DFT results

Crystal	Space group	System	Theory	Remark	Result	experimental value
2H-NbTe2	-	-	rev-vdW-DF2	-	calculated band gap 0.00 eV	NbTe2 (phase not stated): band gap 0 eV (metallic, no gap)
tetragonal Bi2OSr4	I4mm	Sc_Sr defect	r²SCAN+rVV10, against HSE06's band edges	-	donor level below the CBM 0.28 eV; depth of the defect's deepest level from the nearer band edge 0.28 eV	-
trigonal AlLa2Pt6	P-3m1	-	r2SCAN	-	V/N 19.0 Å³ per atom	-
Pd4GaGe3	Pm	(101) surface	r2SCAN	-	specific surface energy 1.29 J/m^2	-
tetragonal SiZr3	P42/n	(110) surface plane	r2SCAN	on the second side of (110), with the saddle 0.35 eV below the gas	H2 dissociation barrier starting from the gas-phase molecule at the r2SCAN level 0 eV	-
monoclinic B4Mn3W	Pm	-	r2SCAN	-	net spin moment 0.90 μB per atom	-
Pb15Zr16ReO48	Cm	-	r2SCAN	-	ρ_calc 7.91 g/cm^3; decomposition energy (negative if stable) 90 meV per atom; atomisation energy per atom 6.12 eV/atom	-
wolframite-type O4ScTa	-	-	r2SCAN	-	mean linear thermal expansion coefficient at 300 K within the full quasi-harmonic approximation (r2SCAN) 4.0 ppm/K; r²SCAN fraction of the positive part of CTE(300 K) compensated by modes with γ_i < 0 6 %	-
orthorhombic Ge4STe3	Pmn21	(110) surface plane	r2SCAN	-	specific surface energy 0.15 J/m^2	-
K2MgGeTe4	I-42m	-	the study of doping limits (r²SCAN+rVV10, against HSE06's band edges)	-	VBM-referenced Fermi energy at the hole-doping limit 0.23 eV; n-type Fermi-level pinning position below the conduction band edge -0.28 eV; max(n-type doping limit below CBM, p-type doping limit above VBM) 0.23 eV	-
hexagonal AlN2Zr3	P63/mmc	face: (0 0 1), rich: N	r2SCAN	-	minimum surface energy among (001) terminations at the N-rich end of the chemical potential range 2.04 J/m^2; WF of the (001) termination with the lowest surface energy at the N-rich chemical potential limit 4.05 eV	-
monoclinic CdCu2SSe3Si	Cm	(010) surface plane	r2SCAN	on (010), next to Cu	ΔE‡_diss(CH4*, r²SCAN) 1.74 eV; CH4 dissociation barrier starting from the gas-phase molecule at the r2SCAN level 1.598 eV; E_TS(CH4 dissociation, r²SCAN) 1.60 eV	-
hexagonal GeN3Sc4	P63/mmc	(10-11) surface plane	r2SCAN	-	specific surface energy 1.68 J/m^2	-
trigonal S4Te2Zr3	P-3m1	-	r2SCAN	-	net spin moment 0.00 μB per atom	-
monoclinic CaNb2O8Th	C2	-	r2SCAN	-	bulk modulus K 126 GPa	-
rhombohedral AlAsO3	R-3	-	HSE06	-	electron Fermi-surface complexity factor calculated with the HSE06 hybrid functional 6.2; HSE06 conduction-band effective mass in the light-mass direction 1.23 m_e; HSE06 electron effective mass along the heaviest direction 2.26 m_e; smallest HSE06 direct gap between the first and second conduction bands near the band edge 0.39 eV; assured electron complexity factor (HSE06) 6.2; assured m*_DOS,e (HSE06) 4.88 m_e	-
chalcopyrite BCuSe2	I-42d	-	DD-RSH-CAM with spin-orbit coupling	-	calculated E_g^dir − E_g (DD-RSH-CAM) 0.00 eV	-
cubic Ir4Mg3Ta	Im-3m	-	r2SCAN	-	area-weighted mean surface energy from the Wulff construction 2.30 J/m^2; flatness of the equilibrium crystal habit 1; Wulff shape elongation 1; ECS sphericity 0.95; formation energy of a 5 nm nanoparticle -0.303 eV/atom	-
RbLiCl2	Cmcm	-	DD-r²SCANH with spin-orbit coupling	-	calculated band gap 8.80 eV	-
Cs2CoSiO4	I-4	-	r²SCAN+U	-	formation energy per atom -2.24 eV/atom	-
rhombohedral Bi6O8S	R-3	-	HSEsol	-	net spin moment 0.00 μB per atom	-
monoclinic GeAs	C2/m	-	r²SCAN+D4	-	net spin moment 0.00 μB per atom	-
wurtzite CdTe	-	Sb_Te defect	the study of a defect (r²SCAN+rVV10, against HSE06's band edges, with one trapped carrier's self-interaction removed)	-	ΔH_f of the defect at E_F = E_VBM + E_g/2 in its most favorable growth limit 0.61 eV	-
tetragonal GeSi2Ta5	I4/mcm	(310) surface plane	r2SCAN	-	specific surface energy 2.63 J/m^2	-
monoclinic AlBa2CuF9	P21	-	r²SCAN+U	the magnetic order is undecided	largest local moment 0.80 Bohr magnetons; saturation magnetisation μ_0M_s 0.06 T; ferromagnetic stabilization energy relative to the lowest competing magnetic order -1 meV per magnetic atom	-
tetragonal Ca3MgSe4	P4/mmm	-	G₀W₀@r²SCAN (with r²SCAN's spin-orbit coupling added)	-	minimum vertical band gap from one-shot GW with spin-orbit coupling 3.83 eV; smallest vertical gap minus band gap by single-shot GW including spin-orbit effects 0.00 eV	-
CuAl2-type RhZr2	-	-	r2SCAN	-	V/N 19.9 Å³ per atom	-
scheelite-type YVO4	I41/a	Cu on Y's site	the study of a defect (r²SCAN, against HSE06's band edges)	-	ΔH_f of the defect at E_F = E_VBM + E_g/2 in its most favorable growth limit 1.71 eV	-
Ca5MnO6	C2/m	-	r2SCAN	-	V/N 13.2 Å³ per atom	-
Ca4(CN2)N2	Pnma	(102) surface	r2SCAN	-	specific surface energy 0.92 J/m^2	-
cubic GeTa	P213	compare: mixture	PBEsol against the same mixture relaxed again	-	energy above the competing phase assemblage at the GGA-PBEsol level -27 meV per atom	-
Hf5Zr2N2	C2/m	interstitial C	r2SCAN	-	binding energy of a single interstitial C atom 2.22 eV; V(host + one C atom) − V(host) 2.8 Å^3; M_tot(host cell + one C atom) − M_tot(host cell) 0.00 Bohr magnetons	-